hcp Ni (space group #194) by r²SCAN (remark: doubtful) -> total magnetic moment per atom 0.7 μB per atom [experimental value: Ni (Fm-3m): saturation moment per atom 0.604 μB (extrapolated to 0 K)]